Calculated properties

harmonic transition-state theory on r2SCAN+rVV10//rev-vdW-DF2 gives the elementary step *IrF → *Ir + *F on Ir(100) (remark: the same calculation in rev-vdW-DF2 missed its lab check on barriers) a log10 of the forward rate constant in s⁻¹ (200 °C) of -2.6, a log10 of the forward rate constant in s⁻¹ (300 °C) of 0.1, a log10 of the forward rate constant in s⁻¹ (400 °C) of 2.0 and a log10 of the backward rate constant in s⁻¹ (300 °C, per site at unit coverages) of 9.0.
PBEsol ΔSCF on r2SCAN+rVV10 geometries predicts that a surface Ti atom (bonded to 8 Si, and to O and C of the adsorbate; level with the adsorbate-free surface's top heavy atom) beside reacted W(CO)6 (split into C6O5W (on Si and Ti) and O (on Si and Ti)) on bare C54-TiSi2(001) (coverage 0.64 per nm²) (remark: its lab check passed, but had no case like this; the thin slab distorts; the surface is metastable, as it has a lower form; its calibration, in a metal, may not carry over; other products may be lower) has a core-level Ti 2p3/2 binding energy (from the Fermi level, calibrated to one measured line) of 454.01 eV.
r2SCAN+rVV10 predicts that the etch step (*Si)2SiI2 + I(g) → (*Si)SiI3 + *Si• (I• breaking the Si-Si back bond; once the site has reacted with 1 HI) on Si(111) with a full layer of H, one on each top Si atom (cell area 1.15 nm²) (remark: its electronic state is in doubt) has a Si-I distance at the transition state (a bond that the reaction forms) of 2.96 Å, a Si-Si distance at the transition state (a bond that the reaction breaks) of 2.49 Å and a lower bound on the transition state's imaginary frequency of 38 cm-1.
binary-encounter-Bethe (BEB) theory on G0W0 levels//ωB97X-D3(BJ) predicts that gaseous SiMe2(OSiMe3)2 (name: octamethyltrisiloxane) (remark: not checked against measurements) has a total electron-impact ionization cross section at 100 eV of 37.1 Å², a total electron-impact ionization cross section at 200 eV of 29.1 Å², a total electron-impact ionization cross section at 500 eV of 16.9 Å² and a total electron-impact ionization cross section at 1000 eV of 10.2 Å².
r2SCAN on r2SCAN+rVV10 geometries gives the reaction Si-O + H2S → Si-SH + H-O of one molecule with one Si-O bond in Si₂N₂O with an amorphous structure (breaking one 1.63 Å bond picked so that both TS and product lie low in energy, where the target Si bonds to 3 O and 1 N and the outgoing O has 2 bonds to Si meeting at 120°) (remark: the same calculation in r2SCAN+rVV10 missed its lab check on reaction energies; a learned potential made the glass; the attacked bond doesn't fully break) a reaction energy (from the free gas and the empty glass, negative if favourable) of 0.40 eV.
detailed balance with unit sticking on r2SCAN+rVV10//rev-vdW-DF2 gives CH₃I adspecies on the Al termination of NiAl(100) (remark: the same calculation in rev-vdW-DF2 missed its lab check on binding energies) a log10 of the desorption rate constant in s⁻¹ (200 °C) of 7.4, a log10 of the desorption rate constant in s⁻¹ (300 °C) of 8.6 and a log10 of the desorption rate constant in s⁻¹ (400 °C) of 9.5.
r²SCAN gives Zn at the coherent interface of Ir(111) with Ru(0001) (one solute atom per 0.77 nm², matched at 1:1 surface cells, rotated by 0°, Ru strained by 0.5% and 0.5%) (remark: this method missed its lab check; an idealized interface, with no sites tried inside the Ru; the conductor would break within itself first) a Rice-Wang change in the work of separation per solute atom (negative if embrittling) (solute on the Ru fracture surface) of -0.17 eV and a change in the work of separation per area (solute on the Ru fracture surface) of -0.04 J/m².
r²SCAN predicts that interstitial F at the Σ3 (111)[1-10] symmetric tilt grain boundary in fluorite NiSi2 (one solute atom per 0.88 nm²) (remark: not checked against measurements) has a Rice-Wang change in the work of separation per solute atom (negative if embrittling) (solute at its most stable site on either fracture surface) of -2.52 eV, a change in the work of separation per area (solute at its most stable site on either fracture surface) of -0.46 J/m² and a free-surface segregation energy from an interstitial site in bulk NiSi2 (negative if bound) (solute at its most stable site on either fracture surface) of -4.16 eV.